{"compound": "CoCuRu2", "space_group": "P-6m2, No. 187", "method": "PBEsol", "elastic constant C12 [GPa]": 189.4, "elastic constant C13 [GPa]": 157.1, "elastic constant C33 [GPa]": 422.3, "elastic constant C44 [GPa]": 75.00, "largest spin moment on one atom [μB]": 0.860, "Poisson's ratio (Hill average)": 0.318}
{"compound": "CoGaSc2", "space_group": "Fm-3m, No. 225", "method": "PBEsol", "remark": "not the ground state", "elastic constant C12 [GPa]": 82.40, "elastic constant C44 [GPa]": 52.29, "Poisson's ratio (Hill average)": 0.316, "longitudinal speed of sound in a polycrystal [km/s]": 5.447, "transverse speed of sound in a polycrystal [km/s]": 2.826, "elastic Debye temperature [K]": 370.9}
{"compound": "CoFeMnPd", "space_group": "P4mm, No. 99", "method": "PBEsol", "elastic constant C12 [GPa]": 104.4, "elastic constant C13 [GPa]": 171.2, "elastic constant C33 [GPa]": 232.0, "elastic constant C44 [GPa]": 116.0, "largest spin moment on one atom [μB]": 2.678, "Poisson's ratio (Hill average)": 0.322}
{"compound": "Co2GaGe", "space_group": "Fm-3m", "method": "PBEsol", "elastic constant C12 [GPa]": 151.5, "elastic constant C44 [GPa]": 59.15, "largest spin moment on one atom [μB]": 0.627, "Poisson's ratio (Hill average)": 0.360, "longitudinal speed of sound in a polycrystal [km/s]": 5.398, "transverse speed of sound in a polycrystal [km/s]": 2.527}
{"compound": "FeGeMn2", "space_group": "F-43m, No. 216", "method": "PBEsol", "remark": "doubtful", "elastic constant C12 [GPa]": 173.9, "elastic constant C44 [GPa]": 166.0, "largest spin moment on one atom [μB]": 2.424, "Poisson's ratio (Hill average)": 0.271, "longitudinal speed of sound in a polycrystal [km/s]": 6.614, "transverse speed of sound in a polycrystal [km/s]": 3.709}
{"compound": "HfNbMnCo", "space_group": "F-43m", "method": "PBEsol", "elastic constant C12 [GPa]": 140.5, "elastic constant C44 [GPa]": 58.02, "largest spin moment on one atom [μB]": 0.922, "Poisson's ratio (Hill average)": 0.345, "longitudinal speed of sound in a polycrystal [km/s]": 5.149, "transverse speed of sound in a polycrystal [km/s]": 2.504}
{"compound": "MnNi2W", "space_group": "I4/mmm, No. 139", "method": "PBEsol", "elastic constant C12 [GPa]": 230.2, "elastic constant C13 [GPa]": 203.7, "elastic constant C33 [GPa]": 386.9, "elastic constant C44 [GPa]": 166.5, "largest spin moment on one atom [μB]": 1.849, "Poisson's ratio (Hill average)": 0.308}
{"compound": "Ag2CoCu", "space_group": "R3m, No. 160", "method": "PBEsol", "elastic constant C12 [GPa]": 121.6, "elastic constant C13 [GPa]": 91.50, "elastic constant C33 [GPa]": 228.7, "elastic constant C44 [GPa]": 37.42, "largest spin moment on one atom [μB]": 1.721, "Poisson's ratio (Hill average)": 0.351}